Calculated properties

[transition-state theory on HSE06-D3(BJ)//r2SCAN+rVV10] 2×1-reconstructed Si(100) with both atoms of each dimer terminated by one H apiece, bis(ethylbenzene)molybdenum adsorbed, 1.18 nm² slab cell, gas phase at 10 Pa (remark: not checked against measurements; a structure isn't fully relaxed; an electron probably moves on adsorption; crowded by its periodic images): log10 θ_eq of the intact molecule at 250 °C, neglecting reactions = -6.1
[HSE06 on r2SCAN geometries] amorphous InGaZnO4, Ga atom (bonded to 5 O; 2.94 Å from the defect) at interstitial H (charge +1; as a hydroxyl; nearest metals Ga at 2.5 Å, In at 2.6 Å, In at 2.7 Å, In at 2.9 Å and Ga at 2.9 Å) (remark: such values missed their lab check; a learned potential made the glass; includes a lasting rearrangement of the glass; the sign means little, as η is near 1): quadrupole interaction constant C_Q of the ⁷¹Ga nucleus = -10.7 MHz
[HISS] an O vacancy near the interface of amorphous SiO2 on monolayer MoS2, 2.7 Å into the amorphous SiO2 from interface 1, at a site bonded to 2 Si (remark: one site in one model; one charge is only metastable; the same calculation in HSE06 missed its lab check): trap level E_t(+1/0) measured from E_V of the MoS2 monolayer = -0.26 eV
[PBE0-D3(BJ)/SMD//B3LYP-D4 with no outer waters] the aqueous equilibrium [Zr(OH)4(H2O)2] + C2H4O3 ⇌ [Zr(C2H2O3)(OH)2(H2O)3] + H2O, ligand, in any protonation state: glycolate (remark: not checked against measurements, and ωB97M-V/SMD's mean absolute error on binding constants is 8.1 log units): log_10 K (25 °C) = 5.3